DFT results

We ran rVV10 on a 2D sheet of triclinic CaF12Sb2 (P-1) (thickness of 2 layers) and found that its ionization potential is 10.81 eV. We ran PBEsol on the (10-10) surface of RbAgF2 (R-3m) (5.9 Å film) and found that its ionization potential is 4.99 eV. When the (11-20) trigonal Cd2P2Ra surface (P-3m1) (6.6 Å thick film) is calculated with HSE06, the ionization potential is 4.03 eV. We ran PBEsol on the (100) surface of KLiS (P4/nmm) (12.8 Å film) and found that its ionization potential is 4.10 eV. When the (010) monoclinic Al4As2InSb3 surface (Cm) (4.3 Å thick film) is calculated with HSE06, the ionization potential is 5.63 eV. We ran PBEsol on the (010) monoclinic La2NiO6Ti surface (P21/c) (11.1 Å thick film) and found that its ionization potential is 4.89 eV. When the (010) surface of Rb2CdO2 (Pbcn) (9.5 Å film) is calculated with HSE06, the ionization potential is 3.64 eV. When a sheet of HfP2O6F2 (P-3m1) (2 layers) is calculated with HISS+SOC, the ionization potential is 10.00 eV. We ran LDA on a 2D sheet of monoclinic HfS9SeSn4 (Cm) (thickness of 2 layers) and found that its ionization potential is 6.17 eV. When the (100) tetragonal Ge3SiSn2 surface (I-4m2) (4.2 Å layer with hydrogen surface passivation) is calculated with PBEsol, the ionization potential is 4.74 eV. We ran r²SCAN on the (11-20) rhombohedral Be2MgS5Zn2 surface (R3m) (7.3 Å thick film) and found that its ionization potential is 6.46 eV. When the (010) orthorhombic Al5AsPSb3 surface (Imm2) (6.3 Å thick film) is calculated with r²SCAN, the ionization potential is 5.05 eV. When the (11-20) rhombohedral CaSb surface (R3m) (9.7 Å thick film) is calculated with HSE06, the ionization potential is 4.04 eV. We ran HSE06 on the (110) monoclinic HgS3Zn2 surface (P21) (3.8 Å thick film) and found that its ionization potential is 6.58 eV. We ran PBEsol+D3(BJ) on a (010) film of La2OS2 (about 8 Å thick (on the ordered crystal's own axes), with Se for the outermost S) and found that its ionization potential is 4.80 eV. When the (0001) surface of Ba3IrC3N3 (P63/m) (5.7 Å film) is calculated with HSE06, the ionization potential is 2.11 eV. We ran HSE06 on the (110) vacancy-ordered double perovskite Br6PdRb2 surface (Fm-3m) (3.6 Å thick film) and found that its ionization potential is 7.11 eV. When the (001) monoclinic GaInTe3 surface (P21/c) (5.5 Å thick film) is calculated with r²SCAN, the ionization potential is 5.66 eV. When a 2D sheet of trigonal MnS2 (P-3m1) (1-layer) is calculated with r2SCAN+rVV10, the ionization potential is 5.99 eV. We ran HSE06 on the (010) monoclinic AsGa3P2 surface (Cc) (5.8 Å thick film) and found that its ionization potential is 5.76 eV. When a 2D sheet of rhombohedral F2O2U (R-3m) (thickness of 4 layers) is calculated with SOGGA, the ionization potential is 8.60 eV. When a 2D sheet of rhombohedral BrLuO (R-3m) (thickness of 2 layers) is calculated with optB88-vdW, the ionization potential is 7.39 eV. When the (100) orthorhombic MgPb4S4Se surface (Imm2) (8.1 Å thick film) is calculated with mBEEF, the ionization potential is 4.87 eV. We ran HSE06 on a (110)-oriented film of AuBa2Sb (approximately 12 Å thick, indexed in the unit cell of the ordered structure) and found that its ionization potential is 3.14 eV. When the (001) orthorhombic BiLi9Sb2 surface (Immm) (13.9 Å thick film) is calculated with HSE06, the ionization potential is 3.98 eV. When the (11-20) rhombohedral AlInPSb surface (R3m) (8.4 Å thick film) is calculated with HSE06, the ionization potential is 5.25 eV. We ran HSE06 on the (11-20) surface of Li2ZrF6 (P-31m) (5.0 Å film) and found that its ionization potential is 10.18 eV. When a (100)-oriented film of AsBaFMg (thickness t ≈ 11 Å (ordered-cell indices), Sb substitution at the outermost As sites) is calculated with HISS, the ionization potential is 3.91 eV. We ran mBEEF on the (110) orthorhombic Ba2Bi2Mg surface (Cmc21) (19.2 Å thick film) and found that its ionization potential is 3.00 eV. We ran HISS on the (100) tetragonal AsHfP surface (P4/nmm) (3.6 Å thick film) and found that its ionization potential is 5.61 eV. When the (100) surface of SrTeF6 (C2/m) (13.4 Å film) is calculated with LDA, the ionization potential is 7.53 eV. When the (100) tetragonal AlAs2In2P surface (I-4m2) (6.2 Å thick film) is calculated with PBEsol, the ionization potential is 5.11 eV.